DFT results

According to HSE, an interstitial O2 molecule in amorphous InGaZnO4 of low density (5.24 g/cm³) (at a site beside a void where it rests at charge 0 as a triplet O2 molecule, with O bonded to no metal, and O bonded to no metal) (remark: a learned potential made the glass; not checked against measurements, and a related check on crystals missed; one site in one model; includes a lasting rearrangement of the glass) has a (0/2-) thermodynamic transition level below the conduction band edge of 0.16 eV, a (0/-) thermodynamic transition level below the conduction band edge of 0.30 eV and a (-/2-) thermodynamic transition level below the conduction band edge of 0.02 eV.